First-principles data

HSE06 hybrid DFT run on NiCoMn2Y2Ge4 (space group C222, No. 21) (remark: doubtful: the cell isn't fully relaxed) finished: DOS within ~0.2 eV of E_F = 0.242 states/eV per atom, spin polarization near the Fermi level = -23.52 %, largest single-site spin moment (m_max) = 4.088 μB
DFT (PBEsol) run on Rh2Ta (space group P63/mmc, No. 194) finished: formation energy from the elements = -0.50 eV per atom
r2SCAN meta-GGA run on In2AgLiSe3Te (space group P1, No. 1) finished: lowest Γ-point phonon frequency excluding acoustic modes (imaginary reported as negative) = 38.24 cm^-1
r2SCAN meta-GGA run on Ga6P2As3Sb (space group P-4m2, No. 115), +1% biaxial strain in the (001) plane finished: strain energy E_s = 1.736 meV atom⁻¹, average in-plane stress (tensile positive) = 1.206 GPa
DFT (PBEsol) run on HgAu2Cl2Br2 (space group C2, No. 5) (remark: without LO-TO splitting) finished: highest-frequency Γ mode without LO–TO splitting = 303 cm^-1
r2SCAN meta-GGA run on BaB2PbO6 (space group R-3, No. 148) finished: formation energy from the elements = -2.33 eV per atom
DFT (PBEsol) run on Li4IrO4 (space group C2/m) (remark: not the ground state; doubtful: the gap is so narrow that the bands may be inverted) finished: electron effective mass = 1.46 m₀
DFT (PBEsol) run on Al3Ag2Sr (space group P6/mmm, No. 191) finished: K_0 = 77 GPa